DFT results

Calculations on Ag2GeTe3 in #36 with PBEsol yield an arithmetic mean of the Voigt and Reuss shear moduli of 14.45 GPa, a VRH Young's modulus of 39.36 GPa, a largest normal-mode wavenumber at the simulation cell's Brillouin-zone center of 227.8 cm-1, a Poisson's ratio ν_H in the Hill approximation of 0.362, a polycrystalline longitudinal sound velocity of 3.301 km s⁻¹ and a polycrystalline transverse sound velocity of 1.535 km s⁻¹.
Calculations on Sr4BrCl7 in P-43m with LDA (remark: doubtful: it includes the strain energy of another functional's geometry) yield an energy of mixing ΔE_mix (reference states: SrCl2 and SrBr2, both in space group Fm-3m) of 7.624 meV/atom.
With MACE-MPA-0+D3(BJ) (machine-learned potential), we obtain for HfZr2TiO8 in #6 an average volume per atom of 20.3 Å^3/atom.
With PBEsol, we obtain for La2CuNi2 in #71 a bulk modulus B of 85 GPa.